First-principles data

compound	space group	method	remark	result	measured
LiCdAlTe3	Cm	HSE06 hybrid DFT	doubtful	hole eff. mass (directional harmonic avg.) 0.434 m0	-
BrO4Sc3	No. 123	rMS-RPBEl	-	hole eff. mass (directional harmonic avg.) 0.974 m0	-
Co2GaLiS4	No. 121	PBEsol+U	doubtful	hole eff. mass (directional harmonic avg.) 1.932 m0	-
LiSb3O4Cl2	Amm2	vdW-DF3-opt2	-	hole eff. mass (directional harmonic avg.) 0.900 m0	-
CsRbCdSnCl6	R3	AM05	-	hole eff. mass (directional harmonic avg.) 0.660 m0	-
AsRhZr	No. 216	MS2	-	hole eff. mass (directional harmonic avg.) 0.363 m0	-
In2AlPAs2	Cm	DFT (PBEsol)	-	hole eff. mass (directional harmonic avg.) 0.117 m0	-
AuBa2P	No. 166	DFT-LDA	doubtful	hole eff. mass (directional harmonic avg.) 0.860 m0	-
MoNbO8V	No. 8	PBEsol+U	-	hole eff. mass (directional harmonic avg.) 2.211 m0	-
BrILu2S2	No. 25	r2SCAN+rVV10	-	hole eff. mass (directional harmonic avg.) 0.526 m0	-
AsAu2Cs2PRb2	No. 6	r2SCAN meta-GGA	-	hole eff. mass (directional harmonic avg.) 1.469 m0; maximum zone-centre vibrational frequency of the computational cell 292.2 cm^-1; ΔE_mix vs. Ama2 CsRbAuP and Ama2 CsRbAuAs -0.171 meV per atom	-
KAlS2	C2	r2SCAN meta-GGA	doubtful	hole eff. mass (directional harmonic avg.) 2.538 m0	-
Ge2KLaO6	No. 44	BEEF-vdW	doubtful	hole eff. mass (directional harmonic avg.) 1.379 m0	-
Rb4AuI3	Cmmm	WC	doubtful	hole eff. mass (directional harmonic avg.) 4.204 m0	-
As3Ca4Cs	No. 123	DFT (PBEsol)	-	hole eff. mass (directional harmonic avg.) 0.386 m0; stiffness matrix element C11 52.13 GPa; stiffness matrix element C12 13.11 GPa; stiffness matrix element C13 4.12 GPa; stiffness matrix element C33 22.30 GPa	-
AlO3Y	No. 155	mBJ	doubtful	hole eff. mass (directional harmonic avg.) 1.911 m0	-
S2SeY2	No. 71	r2SCAN meta-GGA	-	hole eff. mass (directional harmonic avg.) 0.703 m0	-
Sr2TeI2	R-3m	r2SCAN+rVV10	-	hole eff. mass (directional harmonic avg.) 0.667 m0	-
SrCa2As2	P-3m1	rMGGAC	doubtful: the run may have ended in a false, metastable or unconverged electronic or spin state	hole eff. mass (directional harmonic avg.) 0.673 m0	-
K2S2Te	No. 36	HLE16	-	hole eff. mass (directional harmonic avg.) 1.952 m0	-
CdGeS4Tl2	No. 121	r2SCAN meta-GGA	-	hole eff. mass (directional harmonic avg.) 0.789 m0	-
ordered Mo0.75W0.25N2	No. 187	optB86b-vdW	-	hole eff. mass (directional harmonic avg.) 0.441 m0; ΔE_mix vs. P-6m2 MoN2 and P-6m2 WN2 -0.447 meV per atom	-
BaO3Pd	No. 182	SCAN+rVV10	-	hole eff. mass (directional harmonic avg.) 2.172 m0	-
Sr2Pb	Fm-3m	DFT-LDA	-	hole eff. mass (directional harmonic avg.) 0.417 m0; polycrystalline shear modulus in the Voigt-Reuss-Hill approximation 16.27 GPa; Young's modulus E in the Hill approximation 40.90 GPa; stiffness matrix element C11 55.44 GPa; stiffness matrix element C12 14.34 GPa	-
Cs3SbS3	R3m	r2SCAN meta-GGA	doubtful	hole eff. mass (directional harmonic avg.) 2.747 m0	-
BiLiO6Sc2	No. 146	r2SCAN meta-GGA	doubtful	hole eff. mass (directional harmonic avg.) 2.349 m0	-
Ag2In2Se3Te	No. 5	r2SCAN+D3(BJ)	-	hole eff. mass (directional harmonic avg.) 0.161 m0; ΔE_mix vs. I-42d AgInTe2 and I-42d AgInSe2 6.388 meV per atom	-
Cd2Hg2S5Sn	No. 44	rev-vdW-DF2	doubtful: the gap is so narrow that the bands may be inverted	hole eff. mass (directional harmonic avg.) 1.996 m0	-
Pb3S2Se	No. 164	DFT-LDA	doubtful: the gap is so narrow that the bands may be inverted	hole eff. mass (directional harmonic avg.) 0.090 m0	-
K3La3S3Se2Te	No. 8	N12	-	hole eff. mass (directional harmonic avg.) 0.898 m0; ΔE_mix vs. R3m KLaSSe and R3m KLaSTe 4.301 meV per atom	-
AsPS6Sr2	No. 146	rVV10	-	hole eff. mass (directional harmonic avg.) 1.265 m0; polycrystalline shear modulus in the Voigt-Reuss-Hill approximation 7.42 GPa; Young's modulus E in the Hill approximation 20.34 GPa; stiffness matrix element C11 60.52 GPa; stiffness matrix element C12 33.01 GPa	-
CuAu-type CuGaS2	-	DFT-LDA	-	hole eff. mass (directional harmonic avg.) 0.324 m0	CuGaS2 (chalcopyrite, I-42d): hole mass 0.69 m_e